Simulation summary

Formula  System  Functional  Remark  Energy referenced to the polar Pca21 structure [meV per formula unit]
antipolar orthorhombic (Pbca) ZrO2 with Ti on 18.8% of the cation sites  stress-free, one quasi-random Zr26Ti6O64 cell  GGA-PBEsol  not checked against measurements  -1.8
monoclinic (P21/c) ZrO2 with La on 6.25% of the cation sites, Ge on 3.12% of the cation sites and compensating vacancies on 1.56% of the O sites  stress-free, one quasi-random Zr29La2GeO63 cell  r²SCAN+rVV10  not checked against measurements  -13.7